{"formula": "Sc₂Ge₂O₇", "sg": "No. 12", "case": "fixed Sc₂Si₂O₇ cell", "xc": "r2SCAN", "harmonic average of the effective mass of holes over crystal directions [m₀]": 1.674}
{"formula": "Al₅Ga₂P₄As₃", "sg": "No. 160", "xc": "PBEsol", "E_form [eV per atom]": -0.47}